DFT results

MACE-MPA-0 (machine-learned potential) run on Ru5Pt2Si2Ge2 [P3m1], at p = 5 GPa finished: cell volume per atom = 14.4 Å³ per atom
r²SCAN+D3(BJ) run on C26H8Cl2F14N2O4 [P-1] finished: cell volume per atom = 11.2 Å³ per atom
DFT (PBEsol) run on Fe3Cu5 [P2/m], at p = 4 GPa (remark: doubtful) finished: cell volume per atom = 11.1 Å³ per atom
PET-OMat-S (machine-learned potential) run on La12Ga3Al [P4/mmm] finished: cell volume per atom = 30.3 Å³ per atom